DFT results

1. ZnBeBr4 (space group I-4): r²SCAN maximum phonon frequency ω_max at the Gamma point (no NAC) 472 1/cm, dominant Raman peak position (120–400 cm⁻¹ window) 142 1/cm, dS/dΩ of the strongest Raman line within 120–400 cm⁻¹ 184.0 10⁻⁹ per cm and steradian, total Raman scattering efficiency in the 120–400 cm⁻¹ range (excluding LO modes) 226.9 10⁻⁹ per cm and steradian, peak area of the strongest Raman mode in the 120–400 cm⁻¹ region normalized to the area of the entire spectrum 50 %
2. CdCrO4 (space group Cmcm), temperature: 300: Boltzmann equation in PET-MAD, on a structure that the potential relaxed and DFT didn't average phonon thermal conductivity at room temperature from Boltzmann transport with an ML potential 3.34 W/m·K, highest principal lattice thermal conductivity at room temperature from the Peierls–Boltzmann equation with a machine-learned force field 4.52 W/m·K, phonon thermal conductivity κph in the direction where it is lowest, from the Boltzmann equation with an ML potential at room temperature 2.38 W/m·K, max/min LTC anisotropy at room temperature (MLIP-BTE) 1.90, Tr(κL)/3 of the isotope-pure crystal at room temperature from the phonon Boltzmann equation with an ML interatomic potential 3.37 W/m·K, average phonon broadening relative to mode frequency at room temperature from the BTE with a machine-learning force field 3.6 %
3. Rb4Ta3SbO12 (space group Pm): r²SCAN cell volume per atom 13.1 Å^3/atom
4. NaMgCl3 (space group R-3): time-dependent LDA position of the main maximum of −Im(1/ε) in TD-DFT 19.2 eV
5. Ca4MgSi2N6 (space group C2/m): DD-r2SCANH computed electronic band gap 4.30 eV
6. ScHfN2 (space group R-3m): PBEsol total magnetic moment per atom 0.00 μB per atom
7. TiTa4C5 (space group I4/mmm): r²SCAN computed electronic band gap 0.00 eV
8. TaBO4 (space group I41/amd): an independent-particle absorption spectrum (r2SCAN, shifted to HSE06's gap) electronic contribution to the relative permittivity at the independent-particle level 4.39, IPA birefringence Δn(0) in the static limit 0.061, static refractive index in the independent-particle approximation 2.09, birefringence Δn at 589 nm for a photon energy below the direct gap 0.059, refractive index at 589 nm (for photon energies below the direct gap) 2.13, difference in optical absorption threshold between polarizations 0.17 eV
9. CaPdIn4 (space group Cmcm): r²SCAN cell volume per atom 23.6 Å^3/atom
10. CsCuBr2 (space group I-4m2): r2SCAN+rVV10 (remark: without LO-TO splitting) highest Γ-point phonon frequency 154 1/cm
11. CrTeCl (space group I41md): r2SCAN+rVV10 (remark: the magnetic order is undecided) total magnetic moment per atom 1.00 μB per atom
12. Rb2Hg2PdBr8 (space group C2/m): r2SCAN+rVV10 computed minimum direct energy gap 1.66 eV
13. LiMoN2 (space group R3m): PBEsol lowest principal resistivity ρ_min at room temperature (phonon scattering only) 94.48 μΩ·cm, resistivity anisotropy ρ_max/ρ_min 3.70, phonon-limited electrical resistivity at 77 K from the Ziman formula 17.23 μΩ·cm, phonon-limited temperature coefficient of resistivity α (300 K) 0.40 % per K, τ_Drude(300 K) 1.9 fs, DFT-PBEsol intraband plasma frequency 4.51 eV
14. scheelite-type barium tungstate: HSE06 computed minimum direct energy gap 6.39 eV
15. barium germanate (space group P-1), gap: HSE06, wavelength: 589, thickness: 500: r2SCAN+rVV10 with independent particles and HSE06's gap, at 589 nm refractive index at 589 nm (for photon energies below the direct gap) 1.76, birefringence Δn at 589 nm for a photon energy below the direct gap 0.009
16. KSnAsTe (space group Pca21): at 0 K, r2SCAN maximum clamped Pockels coefficient r^S 5.97 pm/V, maximum clamped electro-optic figure of merit n³r 114.7 pm/V, maximum clamped electro-optic figure of merit n³r/ε (ε along the field) 11.62 pm/V